Simulation summary

crystal & symmetry & theory & mean atomic volume [A^3/atom] \\
\hline
Hg1 Ni2 Pr2 & Cmmm & r²SCAN & 22.1 \\